Calculations on the hcp Ru(0001)–bcc Mo(001) contact (bottom-to-top order, 5:3 surface-cell match, maximum strain 2.6%, 14° twist between close-packed rows of successive crystals) with r2SCAN meta-GGA (remark: an idealized interface; the two crystals' first layers interlock; a lower structure may exist) yield an interlayer spacing at the Ru (bottom)/Mo (top) interface of 0.32 Å. With r2SCAN meta-GGA, we obtain for the fcc-Rh(111)/bcc-Nb(110) (4 ML)/fcc-Rh(111) junction (written from the bottom layer up, lattice-matched with 11:9:11 surface cells, strains up to 0.4%, close-packed rows misoriented by 5° at the lower interface and 5° at the upper, upper lead in the same crystal orientation as the lower) (remark: an idealized interface) a vertical distance between the facing atomic planes of Nb and the Rh below it of 2.23 Å and a minimum Rh–Nb separation between Nb and the underlying Rh of 2.62 Å.